DFT results

- CdHg3S4 (I-42m, tetragonal): r2SCAN + SOC (remark: The undoped crystal's own electrons and holes change the coefficient by 10 μV/K or more up to 10¹⁸ per cm³ at 300 K, up to 10¹⁹ at 600 K and up to 10²⁰ at 900 K, and the second set's often at heavier doping and lower temperature too. Those values, of which some even have their sign reversed, hang on the gap, and on giving electrons and holes the same relaxation time. r2SCAN usually makes a gap too narrow. HSE06 gives these bands a gap of 0.82 eV) undoped Seebeck coefficient α at 300 K (scattering rate ∝ DOS) -250 μV/K, undoped Seebeck coefficient α at 600 K (scattering rate ∝ DOS) -110 μV/K, undoped Seebeck coefficient α at 900 K (scattering rate ∝ DOS) -75 μV/K
- lead bromochloride (Pnma, orthorhombic): r2SCAN+rVV10 and r2SCAN frequency of the strongest IR mode 49 cm^-1, highest infrared intensity among the vibrational modes 168 km/mol, total IR intensity 657 km/mol, highest LO frequency of the IR-active modes 210 cm^-1
- ZnCaGe (P6_3/mmc, hexagonal), n-type conduction: r2SCAN + SOC (remark: The undoped crystal's own electrons and holes change the coefficient by 10 μV/K or more up to 10²¹ per cm³ at 300 K, up to 10²¹ at 600 K and up to 10²¹ at 900 K, and the second set's often at heavier doping and lower temperature too. Those values hang on the overlap, and on giving electrons and holes the same relaxation time. r2SCAN can close a real gap. HSE06 gives these bands no gap) Seebeck coefficient (1e+18 cm⁻³ doping, 900 K) -26 μV/K, Seebeck coefficient (1e+19 cm⁻³ doping, 900 K) -28 μV/K, Seebeck coefficient (1e+20 cm⁻³ doping, 900 K) -42 μV/K, Seebeck coefficient (1e+21 cm⁻³ doping, 900 K) -106 μV/K
- LuBiO4 (C2/c), at 300 K: r²SCAN intragrain lattice thermal conductivity along a for a grain size of 100 nm 3.5 W m-1 K-1, single-grain lattice thermal conductivity κl (b axis, 100 nm grain) 2.1 W m-1 K-1, lattice thermal conductivity along the c axis within a single 100 nm grain 3.3 W m-1 K-1
- InAl3B4O12 (R32, rhombohedral): r²SCAN (remark: signs depend on the cell's orientation) piezoelectric strain coefficient d11 1.5 pC/N, piezoelectric strain coefficient d14 -2.1 pC/N
- Ta6Ba3Si4O26 (P-62m, hexagonal): r²SCAN static εr 55.4
- BeZnGe2N4 (I-4, tetragonal): r²SCAN average on-site force constant of Zn 204 N/m, average on-site force constant of Be 174 N/m, average on-site force constant of Ge 454 N/m, average on-site force constant of N 330 N/m
- barium monosilicide (Cmcm, orthorhombic), n-type conduction: HSE06 + SOC Seebeck coefficient (1e+18 cm⁻³ doping, 600 K) -2 μV/K, Seebeck coefficient (1e+19 cm⁻³ doping, 600 K) -2 μV/K, Seebeck coefficient (1e+20 cm⁻³ doping, 600 K) -5 μV/K, Seebeck coefficient (1e+21 cm⁻³ doping, 600 K) -25 μV/K